Computed values

Calculations on the aqueous [TaO(OH)4(H2O)]⁻ ion (distorted octahedral, singlet) with ωB97M-V/SMD//B3LYP-D4 with no outer waters yield a Ta–oxo Wiberg bond index of 1.60, a lowest Ta–OH Wiberg bond index of 0.65, a maximum Ta–OH Wiberg bond index of 0.76 and a Ta–O(water) Wiberg bond order of 0.16.